- MnCa<sub>2</sub>O<sub>3</sub>Br in No. 129: r²SCAN+D3(BJ) (remark: not the ground state) calculated VBM–CBM gap 0.00 eV
- Ga4B3Sb7 in R3: r2SCAN meta-GGA formation energy per atom 0.10 eV/atom
- Al<sub>3</sub>Cu<sub>3</sub>PtCo in No. 99: MACE-MPA-0 (machine-learned potential) G<sub>VRH</sub> 48.93 GPa, polycrystalline Young's modulus (Hill) 132.9 GPa, elastic tensor component C<sub>11</sub> 164.1 GPa, elastic tensor component C<sub>12</sub> 141.6 GPa, elastic tensor component C<sub>13</sub> 151.3 GPa, elastic tensor component C<sub>33</sub> 218.0 GPa
- W8Re in I4/mmm: r2SCAN meta-GGA bulk modulus K 328 GPa
- CrGeO<sub>3</sub> in No. 51, FM: MS-PBEl magnetic moment per atom 0.78 μB/atom
- HfNb<sub>2</sub>Pb<sub>3</sub>O<sub>9</sub> in No. 164: r²SCAN+rVV10 formation energy per atom -2.40 eV/atom
- C16H12N8Te2 in P-1: SOGGA (remark: doubtful) harmonic mean of the directional hole effective masses 4.486 m0
- C12H16Cl4N2O6Pt in P-1, at 4 GPa: rVV10 m<sub>e</sub>* 1.54 m0
- W<sub>5</sub>Zr<sub>4</sub>Ta in No. 123: HSE06 hybrid DFT formation energy per atom 0.30 eV/atom
- TiLi<sub>2</sub>Ag<sub>2</sub>S<sub>4</sub> in No. 121, [001] axis strained by +2%, remaining dimensions unchanged: HSE06 hybrid DFT threshold energy for strong absorption (10 per micrometer) 3.385 eV, optical reflectance for 589 nm light 16.76 %, refractive index at 589 nm 2.386, imaginary refractive index (589 nm) 0.000, refractive index at 193 nm 1.365, imaginary refractive index (193 nm) 0.844
- thortveitite-type manganous pyrophosphate: GGA-PBEsol formation energy per atom -2.04 eV/atom
- NiLaGe in No. 194: PBEsol+DMFT largest paramagnetic-state d-shell local moment at long times 0.099 Bohr magnetons, largest instantaneous d-shell magnetic moment 1.013 Bohr magnetons, quasiparticle mass enhancement 1.223
- Mg3Hg4Se2Te5 in R3m: GGA-PBEsol formation energy per atom -0.51 eV/atom
- ordered Cd<sub>0.8</sub>Zn<sub>0.2</sub>Se in No. 82: HSE06 hybrid DFT m<sub>e</sub>* 0.11 m0
- BiRuPb<sub>2</sub>O<sub>6</sub> in No. 225: r2SCAN meta-GGA formation energy per atom -1.12 eV/atom
- WV<sub>2</sub>Si<sub>6</sub> in No. 21: r2SCAN meta-GGA formation energy per atom -0.40 eV/atom